Calculated properties

At the RPBE//rev-vdW-DF2 level, H scission step BH2OC(CF3)(CHC(CF3)(O))* → BHOC(CF3)(CHC(CF3)(O))* + H* on the (111) facet of Cu (remark: a lower, chelated state may have been missed; the reactant is unbound in this method, so this means little) shows an energy barrier for the surface reaction from the adsorbed initial state of 1.19 eV. According to binary-encounter-Bethe (BEB) theory on G0W0 levels//ωB97X-D3(BJ), gaseous TaCl2 (name: tantalum dichloride) (remark: not checked against measurements; a ground state's spin is unsure) has a total cross section for ionization by electron impact at 10 eV of 0.484 Å², a total cross section for ionization by electron impact at 12 eV of 1.07 Å², a total cross section for ionization by electron impact at 15 eV of 3.01 Å², a total cross section for ionization by electron impact at 20 eV of 6.14 Å², a total cross section for ionization by electron impact at 30 eV of 9.78 Å² and a total cross section for ionization by electron impact at 50 eV of 12.2 Å². According to ωB97M-V//ωB97X-D3(BJ), gaseous WCl5(py) (name: pentachloro(pyridine)tungsten) has a ΔE_relax (cation, neutral geometry → cation geometry) of -0.21 eV and an E(anion//anion) − E(anion//neutral) of -0.31 eV. According to rev-vdW-DF2, an ordered monolayer of the alkyne C6H10 (R-C≡CH → RCC* + ½ H2, R = butyl) on adsorbate-free Au(111) surface (surface density 4.58 molecules per nm², 1 in each cell) (remark: not checked against measurements; without the herringbone reconstruction) has an energy change per molecule on reaction of the gas with the uncoated surface (negative if energy is released) of -0.08 eV, an area-normalised energy of reaction between the uncoated substrate and the vapour (negative when exothermic) of -0.4 eV/nm² and a work function Φ of the uncoated substrate of 5.44 eV. According to DFT-LDA, TiO2 in the rutile structure with Ga on 2 of the Ti sites and 1 O site left vacant in 8 formula units (lowest-energy configuration found, (110) film coherently strained to MoO2, space group P1) (remark: not checked against measurements; for one orientation of the dopants; the film keeps a shear from its dopants' order) has a film in-plane strain set through the basal cell parameter (positive in tension) of 5.82 % and an in-plane film strain due to the mismatch in c (positive if tensile) of -6.38 %. According to r2SCAN on HSE06 geometries, the complex formed by substitutional indium and substitutional gold in c-silicon (charge +1, spin 1/2, about Cs symmetry, nucleus: Si with 3 Si at 2.33 to 2.37 Å and 1 Au at 2.43 Å, 4.15 Å from the atom with the most spin, mean of 2 alike) (remark: rough, as it's sensitive to the k-mesh; the isotropic part lacks core polarization) has an isotropic hyperfine interaction with the ²⁹Si nucleus of -16.1 MHz and an A_dip(²⁹Si) (A∥ = A_iso + 2A_dip) of -8.12 MHz. At the ωB97M(2) with measured sublimation enthalpies level, the reaction Ru(Me-amd)2(CO)2(g) + 10/3 O3(g) → Ru(s) + 6 CO2(g) + 4 HCN(g) + 7 H2(g) (Me-amd: N,N'-dimethylacetamidinate) (remark: the same calculation in ωB97M-V missed its lab check) shows a 298 K reaction enthalpy of -21.56 eV. At the r2SCAN+rVV10 level, polar Pca2₁ HfO2 containing Y on 6.25% of cation sites together with compensating O-site vacancies on 1.56% of O sites ((111) growth plane, +1% biaxial strain, disorder represented by a single quasi-random Hf30Y2O63 supercell) shows a mean polar displacement of the anions from their fluorite sites of 0.262 Å. At the r²SCAN level, a Zn atom (bonded to 4 O; to 5 O without the defect; 2.85 Å from the defect) at an O vacancy (charge +2; the missing O was bonded to 1 Ga and 3 Zn; nearest metals Ga at 2.2 Å, Zn at 2.7 Å, Zn at 2.8 Å, Zn at 2.8 Å and Zn at 3.1 Å) in amorphous Ga-Zn oxide (Ga:Zn = 1:1) (remark: not checked against measurements; a learned potential made the glass; includes a lasting rearrangement of the glass; without the cell's charged background, about 0.2 eV higher per unit of positive charge; with the core hole its sign may differ) shows an initial-state Zn 1s binding energy relative to the average for zinc in the defect-free film of 0.29 eV and a Zn 1s binding energy shift without final-state effects, relative to the same atom in the absence of the defect of 0.12 eV. At the HSE level, C_O-H complex near the a-HfO2/a-InGaZn4O7 interface (0.2 Å from interface 1 on the amorphous HfO2 side) (remark: one site in one model; includes a wider rearrangement of the stack; an unsure charge correction; its depth differs with its charge; the passivant doesn't stay bonded at the defect; not checked against measurements) shows an energy gain on capture of a free H atom (positive if bound) without change of the charge state +5 of 3.56 eV, an Eb(H) at EF = EV of a-InGaZn4O7 (vs. free H atom, Eb > 0 means bound) of 4.65 eV and a binding energy of H relative to a free H atom (positive if bound), Fermi level at midgap of amorphous InGaZn4O7 of 3.42 eV. At the r2SCAN+rVV10 level, monoclinic (P21/c) Hf0.5Zr0.5O2 with La on 3.12% of the cation sites and P on 3.12% of the cation sites (stress-free, one quasi-random Hf15Zr15LaPO64 cell) (remark: not checked against measurements) shows a shortest lattice parameter of the pseudocubic cell of 5.151 Å, an intermediate axis length of the pseudocubic unit cell of 5.188 Å and a longest cell edge in the pseudocubic setting of 5.322 Å. According to RPBE on r2SCAN+rVV10 geometries, a shorted capacitor of polar (Pca21) ZrO2 (111) between Ru(0001) electrodes (6 cation planes thick, hcp Ru strained to fit the film, abrupt single-domain model, polarization counted from cubic fluorite, with 1 O removed for each outermost cation at its top interface, polarized toward the top interface) (remark: the same calculation in HSE06 missed its lab check) has an electron SBH at the interface on the tail side of the polarization vector of 1.34 eV, an electron Schottky barrier height with polarization pointing toward the interface of 1.06 eV, an EF − EV at the interface that the polarisation points away from of 2.56 eV and a hole barrier Φh at the interface with positive bound polarization charge of 2.84 eV. At the RPBE//rev-vdW-DF2 level, the reaction CoCp(CO)2* → CoCp(CO)* + CO* on Si-terminated CoSi2(111) precovered with 5.4 CH3 per nm² (1.49 nm² cell) (remark: the surface itself rearranges; the reactant is unbound in this method, so this means little) shows an energy barrier for the surface reaction from the adsorbed initial state of 0.15 eV. According to HISS, a dangling bond on a Si atom back-bonded to three Si atoms, with F added, near the interface between HfSiO4 and Si(001) (0.7 Å inside the Si from interface 1, where its top (001) surface meets HfSiO4) (remark: one site in one model; the site was built around H, so may be tight; a lower structure may be missing; not checked against measurements) has an E(products) − E(reactants) for passivation by atom exchange with molecular F2, with εF at silicon midgap of -4.94 eV and a passivation energy with HF, releasing 1/2 H2 (negative if exothermic, Fermi level at Si midgap) of -1.90 eV. According to ωB97M-V/SMD//B3LYP-D4, aqueous-phase Si–N bond breaking by NH3 in silicon nitride modeled by the SiF3-NHSiH3 cluster (with 3 extra explicit water molecules and 1 M etchant, via an associative route) (remark: this method missed its lab check; the change with temperature is unreliable; ωB97M-V's Si-N barriers are far below those from measured etch rates) has a largest free energy barrier at 80 °C measured from the reactants or any preceding minimum of 48.6 kJ/mol and a log10(k_Eyring/s⁻¹) per bond at 80 °C with 1 mol/L etchant of 5.7. According to r2SCAN+rVV10, a single Pd adatom at an A step (with a square microfacet) of Os(0001) has an energy change on moving from the terrace to the foot of the step of -1.150 eV.